- hexagonal lanthana, Y(La)–Sr(La), charge 0, spin 1/2, about C1 symmetry, nucleus: La with 7 O at 2.32 to 2.85 Å, 2.85 Å from the atom with the most spin: PBEsol on HSE06 geometries (remark: a lower, rearranged state exists; the isotropic part lacks core polarization) ¹³⁹La isotropic hyperfine coupling constant -5.74 MHz, lanthanum-139 axial hyperfine parameter b (with A∥ = a + 2b) 11.3 MHz